{"formula": "SnSiGeO₆", "sg": "P2", "case": "at 4 GPa", "xc": "DFT-LDA", "remark": "doubtful", "hole conductivity effective mass (directional harmonic mean) [m0]": 2.226}
{"formula": "Al₂InP₂As", "sg": "Imm2", "xc": "DFT (PBE)", "remark": "doubtful", "hole conductivity effective mass (directional harmonic mean) [m0]": 0.541}
{"formula": "ordered Sc₀.₅In₀.₅N", "sg": "C2/m", "xc": "DFT-LDA", "hole conductivity effective mass (directional harmonic mean) [m0]": 0.713}
{"formula": "InB₅N₆", "sg": "Cm", "xc": "mBJ", "remark": "doubtful", "hole conductivity effective mass (directional harmonic mean) [m0]": 1.135}
{"formula": "ordered In₀.₇₅Ga₀.₂₅AlO₃", "sg": "R3", "case": "at 20 GPa", "xc": "DFT (PBE)", "remark": "doubtful", "hole conductivity effective mass (directional harmonic mean) [m0]": 3.056}
{"formula": "SnSSe", "sg": "Cm", "case": "+2% uniaxial strain along [010], other dimensions held", "xc": "PBE+D3(BJ)", "hole conductivity effective mass (directional harmonic mean) [m0]": 0.807}
{"formula": "ordered Ge₁.₅Sn₁.₅N₄", "sg": "P6̄", "xc": "DFT (PBEsol)", "remark": "doubtful", "hole conductivity effective mass (directional harmonic mean) [m0]": 1.800}
{"formula": "AlFeBi₂O₆", "sg": "R3", "case": "+1.5% biaxial strain in the (0001) plane", "xc": "DFT (PBE)", "remark": "doubtful", "hole conductivity effective mass (directional harmonic mean) [m0]": 4.427}
{"formula": "ordered Hf₀.₅Zr₀.₅O₂", "sg": "Pmmn", "case": "-2% biaxial strain in the (001) plane", "xc": "GLLB-SC", "hole conductivity effective mass (directional harmonic mean) [m0]": 1.316}
{"formula": "ordered Sc₀.₆In₀.₂Al₀.₂N", "sg": "R3m", "case": "+3% biaxial strain in the (0001) plane, other dimensions held", "xc": "r2SCAN meta-GGA", "hole conductivity effective mass (directional harmonic mean) [m0]": 0.615, "strain energy [meV/atom]": 31.20, "half-trace of the in-plane stress tensor (compression negative) [GPa]": 14.41}
{"formula": "lanthanum scandium oxide", "sg": "C2/m", "xc": "rSCAN", "hole conductivity effective mass (directional harmonic mean) [m0]": 1.704}
{"formula": "Sn3GeO8", "sg": "Immm", "case": "+1% biaxial strain in the (100) plane", "xc": "DFT (PBEsol)", "hole conductivity effective mass (directional harmonic mean) [m0]": 1.396, "strain energy [meV/atom]": 1.855, "half-trace of the in-plane stress tensor (compression negative) [GPa]": 2.876}
{"formula": "InNaTe₂", "sg": "I4/mcm", "xc": "DFT (PBE)", "hole conductivity effective mass (directional harmonic mean) [m0]": 0.464}
{"formula": "tetragonal lead(II) titanate", "sg": "P4mm", "case": "+1.5% biaxial strain in the (001) plane, other dimensions held", "xc": "DFT (PBEsol)", "hole conductivity effective mass (directional harmonic mean) [m0]": 0.508, "strain energy [meV/atom]": 5.364, "half-trace of the in-plane stress tensor (compression negative) [GPa]": 4.798}
{"formula": "Sn₃HfO₈", "sg": "P4̄2m", "case": "at 2 GPa", "xc": "revPBE", "remark": "doubtful", "hole conductivity effective mass (directional harmonic mean) [m0]": 1.501}
{"formula": "SnPI", "sg": "Cm", "case": "+2.25% shear strain between [010] and [001]", "xc": "DFT (PBEsol)", "hole conductivity effective mass (directional harmonic mean) [m0]": 0.605, "strain energy [meV/atom]": 0.802, "σ_shear [GPa]": 0.378}
{"formula": "SnMgO₂", "sg": "P2₁/m", "xc": "revPBE+D3(BJ)", "hole conductivity effective mass (directional harmonic mean) [m0]": 1.140}
{"formula": "ordered Mg₀.₅Zn₀.₅Se", "sg": "P3m1", "xc": "DFT (PBE)", "hole conductivity effective mass (directional harmonic mean) [m0]": 0.394}
{"formula": "HfMgAs₂", "sg": "I4̄2d", "xc": "rVV10", "hole conductivity effective mass (directional harmonic mean) [m0]": 1.322}
{"formula": "ordered Cd₀.₅Zn₀.₅S", "sg": "P3m1", "case": "+1.5% uniaxial strain along [1-100]", "xc": "WC", "hole conductivity effective mass (directional harmonic mean) [m0]": 0.365}
{"formula": "ordered Sn₀.₂₅Si₀.₇₅O₂", "sg": "P2/m", "case": "-1.5% uniaxial strain along [001]", "xc": "DFT (PBEsol)", "hole conductivity effective mass (directional harmonic mean) [m0]": 1.288, "strain energy [meV/atom]": 1.646, "uniaxial normal stress (compression negative) [GPa]": -3.786}
{"formula": "ordered Ge₀.₅Si₀.₅O₂", "sg": "P2₁", "case": "-0.8% uniaxial strain along [001]", "xc": "DFT (PBEsol)", "hole conductivity effective mass (directional harmonic mean) [m0]": 2.696}
{"formula": "lanthanum oxide iodide", "sg": "P4/nmm", "xc": "DFT (PBE)", "remark": "doubtful", "hole conductivity effective mass (directional harmonic mean) [m0]": 0.754}
{"formula": "germanium carbide", "sg": "P6₃/mmc", "xc": "rev-vdW-DF2", "remark": "doubtful", "hole conductivity effective mass (directional harmonic mean) [m0]": 0.475}
{"formula": "CdSiP2", "sg": "I-42d", "case": "on the lattice of CdSiAs2", "xc": "DFT (PBEsol)", "hole conductivity effective mass (directional harmonic mean) [m0]": 0.200, "lab value": "unstrained CdSiP2 (chalcopyrite, I-42d): hole mass 0.7 m_e"}
{"formula": "HfGeO4", "sg": "I41md", "xc": "r2SCAN meta-GGA", "hole conductivity effective mass (directional harmonic mean) [m0]": 1.754, "Hill-averaged shear modulus G_H [GPa]": 108.1, "Hill Young's modulus E_H [GPa]": 279.5, "elastic stiffness constant C11 [GPa]": 430.0, "elastic stiffness constant C12 [GPa]": 36.77}
{"formula": "SiGeP₂O", "sg": "P2₁", "case": "+1% biaxial strain in the (010) plane", "xc": "r2SCAN meta-GGA", "hole conductivity effective mass (directional harmonic mean) [m0]": 0.825, "strain energy [meV/atom]": 1.239, "half-trace of the in-plane stress tensor (compression negative) [GPa]": 1.182}
{"formula": "KLaO2", "sg": "R-3m", "xc": "MS2", "hole conductivity effective mass (directional harmonic mean) [m0]": 1.586}
{"formula": "WTeMo₂O₁₂", "sg": "P4", "case": "-2.25% biaxial strain in the (100) plane, other dimensions held", "xc": "r2SCAN meta-GGA", "remark": "doubtful", "hole conductivity effective mass (directional harmonic mean) [m0]": 1.776}
{"formula": "sodium tetrafluoroantimonate(III)", "sg": "R3̄m", "xc": "r2SCAN meta-GGA", "remark": "doubtful", "hole conductivity effective mass (directional harmonic mean) [m0]": 2.851}
{"formula": "elpasolite caesium lithium yttrium chloride", "sg": "Fm3̄m", "xc": "GLLB-SC", "remark": "doubtful", "hole conductivity effective mass (directional harmonic mean) [m0]": 2.068}
{"formula": "ordered Hf₀.₆Zr₀.₄S₂", "sg": "C2/m", "case": "+2% uniaxial strain along [010], other dimensions held", "xc": "PBE+D3(BJ)", "hole conductivity effective mass (directional harmonic mean) [m0]": 0.677, "strain energy [meV/atom]": 3.573, "uniaxial normal stress (compression negative) [GPa]": 2.717}